Calculated properties

Task: estimate the optB88-vdW//rev-vdW-DF2 result for the reaction CHCHCHCHCH* + O* → CHCHCHCHC* + OH* on the Pt(111) surface (remark: the same calculation in rev-vdW-DF2 missed its lab check).
Answer: activation energy relative to the separately adsorbed reactants 1.31 eV

Task: estimate the RPBE//rev-vdW-DF2 result for the Langmuir–Hinshelwood reaction between NH₃* and F* giving NH₂* and HF* on Si-terminated HfSi(210) (axis convention b < c < a).
Answer: activation energy relative to the separately adsorbed reactants 2.10 eV